Relaxed structures from a DFT study of Pt at the Σ5 (310)[001] symmetric tilt grain boundary in fcc Rh

They can include metastable forms and reference structures, such as a clean host or a free molecule. Learned potentials proposed many of the starting structures, and made any amorphous part.

A periodic cell (PtRh151), relaxed in r2SCAN with the first 24 atoms held:
152
Lattice="7.6012 6.0093 0 -7.6012 6.0093 0 0 0 23.541" pbc="T T T"
Rh -1.9 2.79 0.584
Rh 1.9 2.79 0.584
Rh -1.9 8.799 0.584
Rh 1.9 8.799 0.584
Rh 0 0.885 0.99
Rh -3.801 6.894 0.99
Rh 0 6.894 0.99
Rh 3.801 6.894 0.99
Rh -5.701 5.105 1.767
Rh -1.9 5.105 1.767
Rh 1.9 5.105 1.767
Rh 5.701 5.105 1.767
Rh -1.9 2.1 21.774
Rh 1.9 2.1 21.774
Rh -1.9 8.109 21.774
Rh 1.9 8.109 21.774
Rh -3.8 3.89 22.551
Rh 0 3.889 22.551
Rh 3.8 3.89 22.551
Rh 0 9.899 22.551
Rh -5.701 5.795 22.957
Rh -1.9 5.795 22.957
Rh 1.9 5.794 22.957
Rh 5.701 5.795 22.957
Rh -3.801 3.297 2.266
Rh 0 3.297 2.267
Rh 3.801 3.297 2.266
Rh 0 9.306 2.267
Rh -1.899 1.501 2.852
Rh -5.7 7.511 2.852
Rh -1.899 7.511 2.852
Rh 1.902 7.51 2.852
Rh -3.801 5.695 3.481
Rh -0.001 5.695 3.481
Rh 3.8 5.694 3.483
Rh -0.001 11.704 3.481
Rh -1.901 3.89 4.109
Rh 1.9 3.89 4.109
Rh -1.901 9.899 4.109
Rh 1.9 9.899 4.109
Rh 0.001 2.093 4.685
Rh -3.801 8.102 4.685
Rh 0 8.103 4.685
Rh 3.801 8.102 4.685
Rh -5.701 6.311 5.261
Rh -1.901 6.311 5.261
Rh 1.898 6.313 5.262
Rh 5.702 6.313 5.261
Rh -3.802 4.5 5.883
Rh -0.001 4.501 5.883
Rh 3.799 4.502 5.882
Rh -0.002 10.511 5.883
Rh -1.902 2.69 6.505
Rh 1.898 2.691 6.506
Rh -1.903 8.7 6.506
Rh 1.897 8.699 6.505
Rh -0.001 0.9 7.085
Rh -3.804 6.909 7.083
Rh -0.007 6.91 7.085
Rh 3.797 6.912 7.084
Rh -5.705 5.111 7.657
Rh -1.902 5.111 7.657
Rh 1.897 5.114 7.657
Rh 5.698 5.114 7.657
Rh -3.803 3.305 8.285
Rh -0.003 3.307 8.284
Rh 3.798 3.32 8.273
Rh -0.002 9.316 8.284
Rh -5.709 7.496 8.912
Rh -1.901 7.496 8.912
Rh 1.895 7.5 8.916
Rh 5.697 7.5 8.916
Rh -3.804 5.679 9.489
Rh -0.001 5.702 9.504
Rh 3.797 5.71 9.501
Rh -0.007 11.71 9.504
Rh -1.901 3.894 9.999
Rh 1.887 3.907 10.002
Rh -1.894 9.916 10.001
Rh 1.894 9.903 9.999
Rh -0.003 2.107 10.784
Pt -3.804 8.124 10.818
Rh -0.001 8.116 10.784
Rh 3.798 8.122 10.786
Rh -5.709 6.203 11.189
Rh -1.9 6.204 11.189
Rh 1.896 6.22 11.189
Rh 5.697 6.22 11.189
Rh -1.903 3.221 12.355
Rh 1.886 3.233 12.362
Rh -1.893 9.242 12.362
Rh 1.896 9.23 12.355
Rh -3.808 5.12 12.767
Rh -0.007 5.127 12.765
Rh 3.794 5.136 12.768
Rh -0.006 11.137 12.765
Rh -5.707 6.917 13.537
Rh -1.904 6.917 13.537
Rh 1.895 6.916 13.54
Rh 5.697 6.916 13.54
Rh -0.006 2.714 14.043
Rh -3.804 8.728 14.044
Rh -0.002 8.723 14.043
Rh 3.797 8.721 14.039
Rh -5.705 4.509 14.626
Rh -1.906 4.509 14.626
Rh 1.894 4.511 14.631
Rh 5.697 4.511 14.631
Rh -0.002 0.315 15.255
Rh -3.804 6.324 15.252
Rh -0.004 6.324 15.255
Rh 3.798 6.324 15.256
Rh -1.902 2.119 15.884
Rh 1.9 2.119 15.882
Rh -1.902 8.128 15.882
Rh 1.9 8.128 15.884
Rh -3.803 3.914 16.459
Rh -0.003 3.913 16.459
Rh 3.798 3.914 16.46
Rh -0.001 9.923 16.459
Rh -5.704 5.705 17.035
Rh -1.904 5.705 17.035
Rh 1.896 5.705 17.036
Rh 5.698 5.705 17.036
Rh -0.002 1.504 17.657
Rh -3.803 7.513 17.657
Rh -0.003 7.514 17.657
Rh 3.798 7.513 17.658
Rh -1.902 3.313 18.28
Rh 1.899 3.313 18.28
Rh -1.902 9.323 18.28
Rh 1.899 9.322 18.28
Rh -3.803 5.104 18.856
Rh -0.003 5.104 18.857
Rh 3.798 5.104 18.857
Rh -0.003 11.113 18.857
Rh -5.704 6.899 19.431
Rh -1.904 6.899 19.431
Rh 1.897 6.899 19.432
Rh 5.697 6.899 19.432
Rh -0.002 2.694 20.06
Rh -3.802 8.703 20.06
Rh -0.002 8.704 20.06
Rh 3.799 8.704 20.061
Rh -5.701 4.509 20.689
Rh -1.901 4.509 20.689
Rh 1.9 4.509 20.689
Rh 5.701 4.509 20.689
Rh -0.001 0.295 21.274
Rh -3.801 6.304 21.274
Rh -0.001 6.304 21.274
Rh 3.8 6.304 21.275

A periodic cell (PtRh151), relaxed in r2SCAN with the first 24 atoms held:
152
Lattice="7.6012 6.0093 0 -7.6012 6.0093 0 0 0 23.541" pbc="T T T"
Rh -1.9 2.79 0.584
Rh 1.9 2.79 0.584
Rh -1.9 8.799 0.584
Rh 1.9 8.799 0.584
Rh 0 0.885 0.99
Rh -3.801 6.894 0.99
Rh 0 6.894 0.99
Rh 3.801 6.894 0.99
Rh -5.701 5.105 1.767
Rh -1.9 5.105 1.767
Rh 1.9 5.105 1.767
Rh 5.701 5.105 1.767
Rh -1.9 2.1 21.774
Rh 1.9 2.1 21.774
Rh -1.9 8.109 21.774
Rh 1.9 8.109 21.774
Rh -3.8 3.89 22.551
Rh 0 3.889 22.551
Rh 3.8 3.89 22.551
Rh 0 9.899 22.551
Rh -5.701 5.795 22.957
Rh -1.9 5.795 22.957
Rh 1.9 5.794 22.957
Rh 5.701 5.795 22.957
Rh -3.801 3.297 2.266
Rh 0 3.298 2.266
Rh 3.801 3.298 2.264
Rh 0 9.307 2.265
Rh -1.899 1.501 2.852
Rh -5.7 7.511 2.852
Rh -1.899 7.51 2.851
Rh 1.902 7.511 2.852
Rh -3.802 5.694 3.481
Rh -0.001 5.694 3.481
Rh 3.801 5.694 3.481
Rh -0.002 11.704 3.481
Rh -1.901 3.89 4.108
Rh 1.9 3.89 4.107
Rh -1.901 9.898 4.108
Rh 1.899 9.899 4.108
Rh 0 2.093 4.684
Rh -3.801 8.103 4.682
Rh 0.001 8.103 4.682
Rh 3.801 8.102 4.684
Rh -5.703 6.312 5.26
Rh -1.901 6.311 5.259
Rh 1.901 6.311 5.26
Rh 5.7 6.311 5.261
Rh -3.803 4.5 5.881
Rh -0.001 4.5 5.881
Rh 3.799 4.502 5.883
Rh -0.001 10.511 5.882
Rh -1.903 2.689 6.504
Rh 1.898 2.691 6.503
Rh -1.903 8.701 6.502
Rh 1.897 8.7 6.503
Rh -0.004 0.899 7.081
Rh -3.805 6.91 7.077
Rh -0.003 6.91 7.077
Rh 3.797 6.908 7.081
Rh -5.704 5.113 7.657
Rh -1.903 5.111 7.656
Rh 1.897 5.113 7.657
Rh 5.698 5.115 7.658
Rh -3.806 3.305 8.283
Rh 0 3.306 8.283
Rh 3.798 3.309 8.282
Rh -0.003 9.319 8.282
Rh -5.707 7.502 8.914
Rh -1.905 7.511 8.889
Rh 1.897 7.502 8.915
Rh 5.697 7.501 8.917
Rh -3.818 5.702 9.476
Rh 0.01 5.702 9.476
Rh 3.798 5.706 9.502
Rh -0.004 11.715 9.503
Rh -1.904 3.876 9.989
Rh 1.901 3.896 10
Rh -1.904 9.908 10
Rh 1.892 9.906 10
Rh 0.002 2.106 10.786
Rh -3.817 8.138 10.778
Rh 0.011 8.139 10.779
Rh 3.794 8.115 10.786
Rh -5.701 6.212 11.185
Pt -1.905 6.21 11.2
Rh 1.894 6.213 11.185
Rh 5.697 6.215 11.187
Rh -1.904 3.22 12.354
Rh 1.895 3.222 12.357
Rh -1.904 9.23 12.356
Rh 1.899 9.232 12.357
Rh -3.819 5.121 12.788
Rh 0.005 5.121 12.788
Rh 3.795 5.125 12.761
Rh -0.008 11.135 12.761
Rh -5.708 6.916 13.538
Rh 1.897 6.916 13.538
Rh 5.696 6.917 13.537
Rh -1.905 6.931 13.58
Rh -0.005 2.711 14.042
Rh -3.807 8.726 14.045
Rh -0.001 8.726 14.045
Rh 3.798 8.72 14.042
Rh -1.905 4.507 14.631
Rh 1.896 4.509 14.627
Rh 5.696 4.509 14.625
Rh 1.896 10.518 14.628
Rh -0.004 0.313 15.255
Rh -3.808 6.324 15.262
Rh 0.001 6.324 15.263
Rh 3.798 6.323 15.255
Rh -1.901 2.117 15.884
Rh 1.898 2.118 15.885
Rh -1.901 8.133 15.893
Rh 1.9 8.128 15.885
Rh -3.803 3.913 16.461
Rh -0.002 3.913 16.461
Rh 3.798 3.914 16.462
Rh -0.002 9.923 16.462
Rh -5.706 5.704 17.037
Rh -1.904 5.704 17.038
Rh 1.899 5.704 17.037
Rh 5.698 5.703 17.035
Rh -0.003 1.504 17.658
Rh -3.804 7.514 17.662
Rh -0.001 7.514 17.662
Rh 3.799 7.513 17.658
Rh -1.902 3.313 18.28
Rh 1.899 3.313 18.281
Rh -1.902 9.323 18.286
Rh 1.899 9.322 18.282
Rh -3.804 5.104 18.858
Rh -0.002 5.104 18.858
Rh 3.799 5.104 18.858
Rh -0.004 11.113 18.858
Rh -5.705 6.899 19.432
Rh -1.904 6.898 19.433
Rh 1.897 6.898 19.432
Rh 5.697 6.899 19.432
Rh -0.002 2.694 20.06
Rh -3.803 8.704 20.062
Rh -0.002 8.704 20.062
Rh 3.799 8.703 20.061
Rh -5.701 4.509 20.69
Rh -1.901 4.508 20.689
Rh 1.9 4.509 20.689
Rh 5.7 4.509 20.692
Rh 0 0.295 21.275
Rh -3.801 6.304 21.275
Rh 0 6.304 21.275
Rh 3.8 6.305 21.275

A periodic cell (PtRh151), relaxed in r2SCAN with the first 24 atoms held:
152
Lattice="7.6012 6.0093 0 -7.6012 6.0093 0 0 0 23.541" pbc="T T T"
Rh -1.9 2.79 0.584
Rh 1.9 2.79 0.584
Rh -1.9 8.799 0.584
Rh 1.9 8.799 0.584
Rh 0 0.885 0.99
Rh -3.801 6.894 0.99
Rh 0 6.894 0.99
Rh 3.801 6.894 0.99
Rh -5.701 5.105 1.767
Rh -1.9 5.105 1.767
Rh 1.9 5.105 1.767
Rh 5.701 5.105 1.767
Rh -1.9 2.1 21.774
Rh 1.9 2.1 21.774
Rh -1.9 8.109 21.774
Rh 1.9 8.109 21.774
Rh -3.8 3.89 22.551
Rh 0 3.889 22.551
Rh 3.8 3.89 22.551
Rh 0 9.899 22.551
Rh -5.701 5.795 22.957
Rh -1.9 5.795 22.957
Rh 1.9 5.794 22.957
Rh 5.701 5.795 22.957
Rh -3.8 3.299 2.266
Rh 0 3.299 2.266
Rh 3.801 3.299 2.266
Rh 0 9.308 2.266
Rh -1.899 1.503 2.852
Rh 1.901 1.503 2.852
Rh -1.899 7.512 2.852
Rh 1.902 7.512 2.852
Rh -3.801 5.696 3.481
Rh -0.001 5.697 3.481
Rh 3.8 5.698 3.482
Rh 0 11.707 3.482
Rh -1.901 3.892 4.11
Rh 1.899 3.893 4.109
Rh -1.901 9.901 4.11
Rh 1.9 9.902 4.109
Rh 0 2.096 4.685
Rh -3.801 8.106 4.683
Rh 0.001 8.106 4.684
Rh 3.801 8.106 4.685
Rh -5.7 6.316 5.263
Rh -1.901 6.315 5.262
Rh 1.899 6.316 5.263
Rh 5.7 6.317 5.261
Rh -3.803 4.504 5.883
Rh -0.001 4.504 5.883
Rh 3.799 4.508 5.881
Rh -0.001 10.517 5.882
Rh -1.903 2.696 6.507
Rh 1.897 2.696 6.506
Rh -1.903 8.714 6.494
Rh 1.898 8.706 6.506
Rh -0.004 0.906 7.083
Rh -3.817 6.91 7.074
Rh 0.009 6.91 7.074
Rh 3.797 6.916 7.084
Rh -5.707 5.117 7.661
Rh -1.903 5.105 7.656
Rh 1.9 5.117 7.661
Rh 5.698 5.12 7.659
Rh -3.804 3.311 8.287
Rh -0.002 3.311 8.288
Rh 3.788 3.327 8.285
Rh 0.007 9.336 8.285
Rh -5.703 7.507 8.92
Pt -1.905 7.511 8.92
Rh 1.894 7.508 8.92
Rh 5.696 7.507 8.916
Rh -3.815 5.695 9.516
Rh 0.008 5.696 9.515
Rh 3.798 5.717 9.505
Rh -0.004 11.726 9.505
Rh -1.904 3.899 10.003
Rh 1.896 3.906 10.006
Rh -1.905 9.934 10.018
Rh 1.897 9.916 10.005
Rh -0.002 2.119 10.785
Rh -3.818 8.135 10.812
Rh 0.011 8.135 10.81
Rh 3.798 8.128 10.785
Rh -5.709 6.222 11.192
Rh -1.904 6.205 11.203
Rh 1.901 6.222 11.191
Rh 5.697 6.231 11.19
Rh -1.904 3.217 12.357
Rh 1.894 3.218 12.359
Rh -1.904 9.227 12.363
Rh 1.9 9.228 12.358
Rh -3.811 5.117 12.766
Rh -0.003 5.117 12.766
Rh 3.796 5.12 12.759
Rh -0.009 11.13 12.759
Rh -5.707 6.91 13.542
Rh -1.905 6.909 13.546
Rh 1.896 6.91 13.542
Rh 5.696 6.91 13.542
Rh -0.004 2.706 14.042
Rh -3.805 8.716 14.042
Rh -0.003 8.715 14.042
Rh 3.797 8.716 14.042
Rh -1.905 4.502 14.627
Rh 1.897 4.502 14.627
Rh 5.696 4.503 14.627
Rh 1.895 10.511 14.627
Rh -0.003 0.308 15.255
Rh -3.804 6.317 15.256
Rh -0.002 6.317 15.256
Rh 3.798 6.317 15.255
Rh -1.901 2.113 15.885
Rh 1.899 2.113 15.884
Rh -1.901 8.123 15.884
Rh 1.899 8.123 15.884
Rh -3.803 3.909 16.459
Rh -0.002 3.909 16.459
Rh 3.798 3.909 16.459
Rh -0.002 9.918 16.459
Rh -5.705 5.7 17.036
Rh -1.904 5.7 17.036
Rh 1.897 5.7 17.036
Rh 5.698 5.699 17.035
Rh -0.002 1.5 17.658
Rh -3.803 7.51 17.658
Rh -0.002 7.51 17.658
Rh 3.798 7.509 17.658
Rh -1.902 3.31 18.28
Rh 1.899 3.31 18.28
Rh -1.902 9.319 18.281
Rh 1.899 9.319 18.28
Rh -3.803 5.101 18.857
Rh -0.003 5.101 18.857
Rh 3.798 5.101 18.857
Rh -0.003 11.11 18.857
Rh -5.705 6.896 19.432
Rh -1.904 6.896 19.432
Rh 1.897 6.896 19.432
Rh 5.697 6.896 19.432
Rh -0.002 2.692 20.06
Rh -3.802 8.701 20.06
Rh -0.002 8.701 20.06
Rh 3.799 8.701 20.06
Rh -5.701 4.507 20.689
Rh -1.901 4.507 20.689
Rh 1.9 4.507 20.689
Rh 5.701 4.507 20.689
Rh -0.001 0.294 21.274
Rh -3.801 6.303 21.274
Rh -0.001 6.303 21.274
Rh 3.8 6.303 21.274

A periodic cell (PtRh151), relaxed in r2SCAN with the first 24 atoms held:
152
Lattice="7.6012 6.0093 0 -7.6012 6.0093 0 0 0 23.541" pbc="T T T"
Rh -1.9 2.79 0.584
Rh 1.9 2.79 0.584
Rh -1.9 8.799 0.584
Rh 1.9 8.799 0.584
Rh 0 0.885 0.99
Rh -3.801 6.894 0.99
Rh 0 6.894 0.99
Rh 3.801 6.894 0.99
Rh -5.701 5.105 1.767
Rh -1.9 5.105 1.767
Rh 1.9 5.105 1.767
Rh 5.701 5.105 1.767
Rh -1.9 2.1 21.774
Rh 1.9 2.1 21.774
Rh -1.9 8.109 21.774
Rh 1.9 8.109 21.774
Rh -3.8 3.89 22.551
Rh 0 3.889 22.551
Rh 3.8 3.89 22.551
Rh 0 9.899 22.551
Rh -5.701 5.795 22.957
Rh -1.9 5.795 22.957
Rh 1.9 5.794 22.957
Rh 5.701 5.795 22.957
Rh -3.801 3.299 2.265
Rh 0 3.299 2.266
Rh 3.801 3.299 2.266
Rh 0 9.309 2.266
Rh -1.899 1.503 2.85
Rh 1.902 1.504 2.852
Rh -1.899 7.513 2.852
Rh 1.901 7.513 2.852
Rh -3.801 5.699 3.481
Rh -0.002 5.699 3.481
Rh 3.8 5.699 3.48
Rh -0.001 11.708 3.481
Rh -1.901 3.893 4.108
Rh 1.899 3.895 4.108
Rh -1.901 9.904 4.109
Rh 1.901 9.904 4.108
Rh 0.001 2.099 4.685
Rh -3.801 8.108 4.684
Rh 0 8.108 4.684
Rh 3.8 8.109 4.685
Rh -5.701 6.318 5.26
Rh -1.901 6.317 5.261
Rh 1.899 6.318 5.26
Rh 5.7 6.319 5.26
Rh -3.801 4.509 5.883
Rh -0.004 4.509 5.883
Rh 3.798 4.509 5.88
Rh -0.001 10.518 5.88
Rh -1.903 2.701 6.505
Rh 1.896 2.699 6.506
Rh -1.903 8.709 6.506
Rh 1.899 8.708 6.505
Rh -0.004 0.911 7.079
Rh -3.804 6.916 7.082
Rh -0.004 6.917 7.082
Rh 3.798 6.92 7.079
Rh 5.698 5.127 7.644
Rh -5.702 5.124 7.657
Rh -1.903 5.125 7.662
Rh 1.895 5.124 7.657
Rh -3.802 3.319 8.286
Rh -0.004 3.319 8.287
Rh 3.778 3.313 8.27
Rh 0.017 9.322 8.27
Rh -1.905 1.507 8.914
Rh 1.894 1.5 8.918
Rh -1.905 7.503 8.911
Rh 1.898 7.509 8.918
Rh -3.804 5.714 9.506
Rh -0.004 5.714 9.506
Rh 3.786 5.732 9.496
Rh 0.007 11.742 9.496
Rh -1.904 3.911 10.006
Rh 1.896 3.911 10.002
Pt -1.905 9.929 10.015
Rh 1.898 9.92 10.002
Rh 0.002 2.129 10.782
Rh -3.818 8.117 10.79
Rh 0.012 8.117 10.79
Rh 3.794 8.138 10.781
Rh -5.704 6.224 11.191
Rh -1.904 6.226 11.191
Rh 1.895 6.224 11.191
Rh 5.697 6.251 11.194
Rh -1.904 3.205 12.356
Rh 1.896 3.216 12.358
Rh -1.903 9.2 12.387
Rh 1.898 9.225 12.357
Rh -3.805 5.114 12.761
Rh -0.009 5.113 12.761
Rh 3.796 5.114 12.765
Rh -0.009 11.124 12.765
Rh -5.707 6.906 13.542
Rh 1.897 6.905 13.542
Rh 5.696 6.904 13.549
Rh -1.905 6.895 13.55
Rh -0.004 2.701 14.042
Rh -3.81 8.71 14.049
Rh 0.002 8.709 14.049
Rh 3.796 8.71 14.043
Rh -1.905 4.494 14.627
Rh 1.895 4.498 14.627
Rh -1.905 10.506 14.634
Rh 1.896 10.507 14.627
Rh -0.003 0.303 15.258
Rh -3.806 6.311 15.258
Rh -0.001 6.311 15.258
Rh 3.797 6.313 15.258
Rh -1.901 2.109 15.888
Rh 1.898 2.108 15.886
Rh -1.901 8.118 15.886
Rh 1.9 8.118 15.886
Rh -3.803 3.904 16.46
Rh -0.002 3.904 16.46
Rh 3.797 3.905 16.462
Rh -0.001 9.914 16.462
Rh -5.705 5.696 17.037
Rh -1.904 5.695 17.036
Rh 1.897 5.696 17.038
Rh 5.697 5.696 17.039
Rh -0.003 1.496 17.66
Rh -3.803 7.506 17.659
Rh -0.002 7.506 17.659
Rh 3.799 7.506 17.66
Rh -1.902 3.307 18.282
Rh 1.899 3.307 18.282
Rh -1.902 9.316 18.281
Rh 1.899 9.316 18.282
Rh -3.803 5.098 18.858
Rh -0.003 5.098 18.858
Rh 3.798 5.098 18.858
Rh -0.003 11.108 18.858
Rh -5.705 6.894 19.433
Rh -1.904 6.894 19.432
Rh 1.897 6.894 19.433
Rh 5.697 6.894 19.434
Rh -0.002 2.691 20.061
Rh -3.803 8.699 20.061
Rh -0.002 8.7 20.061
Rh 3.799 8.7 20.061
Rh -5.701 4.506 20.69
Rh -1.901 4.506 20.69
Rh 1.9 4.506 20.689
Rh 5.701 4.506 20.69
Rh -0.001 0.293 21.275
Rh -3.801 6.302 21.275
Rh -0.001 6.302 21.274
Rh 3.8 6.302 21.276

A periodic cell (PtRh151), relaxed in r2SCAN with the first 24 atoms held:
152
Lattice="7.6012 6.0093 0 -7.6012 6.0093 0 0 0 23.541" pbc="T T T"
Rh -1.9 2.79 0.584
Rh 1.9 2.79 0.584
Rh -1.9 8.799 0.584
Rh 1.9 8.799 0.584
Rh 0 0.885 0.99
Rh -3.801 6.894 0.99
Rh 0 6.894 0.99
Rh 3.801 6.894 0.99
Rh -5.701 5.105 1.767
Rh -1.9 5.105 1.767
Rh 1.9 5.105 1.767
Rh 5.701 5.105 1.767
Rh -1.9 2.1 21.774
Rh 1.9 2.1 21.774
Rh -1.9 8.109 21.774
Rh 1.9 8.109 21.774
Rh -3.8 3.89 22.551
Rh 0 3.889 22.551
Rh 3.8 3.89 22.551
Rh 0 9.899 22.551
Rh -5.701 5.795 22.957
Rh -1.9 5.795 22.957
Rh 1.9 5.794 22.957
Rh 5.701 5.795 22.957
Rh -3.801 3.297 2.267
Rh 0 3.298 2.266
Rh 3.801 3.298 2.266
Rh 0 9.308 2.265
Rh -1.898 1.502 2.85
Rh 1.902 1.502 2.852
Rh -1.9 7.512 2.852
Rh 1.9 7.512 2.85
Rh -3.801 5.696 3.481
Rh -0.002 5.696 3.481
Rh 3.8 5.695 3.481
Rh 0 11.705 3.482
Rh -1.9 3.892 4.109
Rh 1.9 3.891 4.109
Rh -1.901 9.9 4.109
Rh 1.899 9.901 4.109
Rh 0.001 2.096 4.685
Rh -3.801 8.104 4.685
Rh 0 8.105 4.684
Rh 3.801 8.105 4.681
Rh -5.701 6.313 5.262
Rh -1.902 6.313 5.261
Rh 1.898 6.314 5.259
Rh 5.702 6.314 5.259
Rh -3.802 4.505 5.883
Rh -0.001 4.504 5.885
Rh 3.799 4.502 5.884
Rh -0.003 10.513 5.885
Rh -1.903 2.695 6.505
Rh 1.897 2.692 6.506
Rh -1.903 8.701 6.506
Rh 1.897 8.704 6.505
Rh -0.003 0.902 7.081
Rh -3.805 6.914 7.085
Rh -0.005 6.912 7.081
Rh 3.797 6.923 7.06
Rh -5.701 5.115 7.658
Rh -1.906 5.116 7.658
Rh 1.89 5.113 7.652
Rh 5.705 5.113 7.652
Rh -3.803 3.312 8.288
Rh -0.008 3.308 8.286
Rh 3.798 3.291 8.284
Rh 0.002 9.317 8.285
Rh -1.895 1.505 8.916
Rh -5.707 7.502 8.918
Rh -1.904 7.502 8.918
Rh 1.886 7.514 8.916
Rh -3.804 5.708 9.506
Rh -0.007 5.71 9.5
Pt 3.797 5.7 9.507
Rh 0 11.719 9.5
Rh -1.905 3.904 10.004
Rh 1.877 3.892 10.006
Rh -1.884 9.901 10.006
Rh 1.898 9.913 10.004
Rh 0.001 2.117 10.787
Rh -3.803 8.117 10.789
Rh -0.007 8.127 10.787
Rh 3.798 8.143 10.807
Rh -5.706 6.218 11.189
Rh -1.903 6.218 11.189
Rh 1.878 6.218 11.199
Rh 5.716 6.218 11.199
Rh -1.899 3.223 12.359
Rh 1.897 3.22 12.36
Rh -1.904 9.23 12.36
Rh 1.892 9.232 12.358
Rh -3.807 5.123 12.761
Rh -0.01 5.123 12.768
Rh 3.794 5.126 12.775
Rh -0.003 11.133 12.768
Rh -5.705 6.914 13.54
Rh -1.906 6.914 13.54
Rh 1.894 6.916 13.544
Rh 5.698 6.916 13.544
Rh -0.004 2.711 14.043
Rh -3.804 8.72 14.041
Rh -0.004 8.72 14.043
Rh 3.797 8.719 14.038
Rh -1.907 4.506 14.628
Rh 1.895 4.507 14.629
Rh 5.697 4.506 14.629
Rh 1.897 10.515 14.628
Rh -0.002 0.312 15.257
Rh -3.804 6.321 15.255
Rh -0.004 6.321 15.257
Rh 3.797 6.322 15.256
Rh -1.902 2.117 15.885
Rh 1.9 2.116 15.884
Rh -1.902 8.126 15.884
Rh 1.899 8.127 15.885
Rh -3.803 3.911 16.46
Rh -0.002 3.912 16.46
Rh 3.798 3.912 16.46
Rh -0.002 9.921 16.46
Rh -5.704 5.702 17.036
Rh -1.904 5.702 17.036
Rh 1.897 5.703 17.036
Rh 5.698 5.703 17.036
Rh -0.002 1.503 17.658
Rh -3.803 7.512 17.658
Rh -0.003 7.512 17.658
Rh 3.798 7.512 17.659
Rh -1.902 3.312 18.281
Rh 1.899 3.312 18.28
Rh -1.902 9.321 18.28
Rh 1.899 9.321 18.281
Rh -3.803 5.103 18.858
Rh -0.003 5.103 18.857
Rh 3.798 5.103 18.857
Rh -0.002 11.112 18.857
Rh -5.705 6.898 19.432
Rh -1.904 6.898 19.432
Rh 1.897 6.898 19.432
Rh 5.697 6.898 19.432
Rh -0.002 2.694 20.061
Rh -3.803 8.703 20.06
Rh -0.002 8.703 20.061
Rh 3.799 8.703 20.061
Rh -5.701 4.508 20.689
Rh -1.9 4.508 20.689
Rh 1.9 4.508 20.689
Rh 5.701 4.508 20.689
Rh -0.001 0.295 21.274
Rh -3.801 6.304 21.275
Rh -0.001 6.304 21.275
Rh 3.8 6.304 21.275
